First-principles data

crystal, space group, system, functional, surface energy σ [J/m²]
strontium nickel silicide (SrNiSi), Pnma, "(100) slab, without spin polarization", r2SCAN meta-GGA, 0.90
cesium nickel arsenide (CsNiAs), Pnma, (100) slab, r2SCAN meta-GGA, 0.34
cesium rhodium phosphide (CsRh2P2), I4/mmm, "(001) slab, different surface termination", DFT (PBE), 0.50
BaTe2O7, I4/mmm, (001) slab, r²SCAN+rVV10, 0.08
cerium cobalt silicide (CeCo2Si2), I4/mmm, (001) slab, r2SCAN meta-GGA, 1.61
potassium hafnium antimonide (KHf3Sb2), P4/mmm, (001) slab, r²SCAN+rVV10, 0.51
Ra3BiBO3, P-421m, (110) slab, r²SCAN+rVV10, 0.52
Ba2IrPt, P-3m1, (10-10) surface, r2SCAN meta-GGA, 0.61
CsCl-type PdBe, -, (211) slab, DFT (PBE), 1.78
La4NiN, C2/m, "(201) surface, no spin", r2SCAN meta-GGA, 0.74
lithium magnesium fluoride (LiMgF3), R-3, (01-12) slab, r2SCAN meta-GGA, 0.69
TiRh3, Pm-3m, (111) surface, r2SCAN meta-GGA, 2.34
lutetium monogermanide, Cmcm, (111) slab, DFT (PBE), 0.97
platinum silicide (Pt5Si2), C2/c, (311) slab, r2SCAN meta-GGA, 1.49
Th2PtGe2As, Imm2, (011) slab, r²SCAN+rVV10, 1.37
CsCl-type ZrPd, -, (211) slab, r²SCAN+rVV10, 1.78
AcPdP, P-6m2, (10-11) surface, r2SCAN meta-GGA, 0.99
intermetallic La2Pd2Cd, P4/mbm, (100) slab, r2SCAN meta-GGA, 1.02
Li2Al3SbO8, R-3m, (01-12) slab, r2SCAN meta-GGA, 1.43
indium niobium sulfide (InNbS2), P-6m2, "(0001) slab, different surface termination", r2SCAN meta-GGA, 0.35
Co2S, Fm-3m, "(100) surface, no spin", DFT (PBE), 1.17
lanthanum aluminum germanide (LaAl3Ge), I4mm, (110) slab, DFT (PBE), 0.74
actinium telluride (AcTe), Pm-3m, (111) slab, r²SCAN+rVV10, 0.86
thallium lead fluoride (TlPb2F7), C2/m, (20-1) slab, r²SCAN+rVV10, 0.28